Computed values

DFT (LDA) predicts that GaLi₂Rh (#216) (-2.4% isotropic strain within the (001) plane) has a DOS within ~0.2 eV of E_F of 0.328 states/eV per atom and a mean magnitude of the group velocity on the Fermi surface of 7.587 10⁵ m/s.

PET-OMat-S (machine-learned potential) gives Co₂Fe₃NiPt₆ (#38) (remark: without LO-TO splitting) a highest-frequency Γ mode without LO–TO splitting of 268 cm⁻¹.

DFT (PBEsol) gives AlO₃Sn (#162) a static k value of 10.5.

WC predicts that Al₃Pt (#194) (remark: doubtful) has a DOS within ~0.2 eV of E_F of 0.464 states/eV per atom.

DFT (r2SCAN) predicts that U2O2Te (I4/mmm) has a cell volume per atom of 20.2 A^3/atom.

DFT (PBEsol) predicts that Ag₄AuCuSn₄ (#6) (-0.5% isotropic strain within the (100) plane) has a cell volume per atom of 20.6 A^3/atom.

DFT (PBEsol) predicts that Ag₅NbZn₄ (#123) has a cell volume per atom of 15.5 A^3/atom.

DFT (PBEsol) gives Be4MgTe5 (I-4m2) an optical extinction coefficient at a wavelength of 193 nm of 2.693.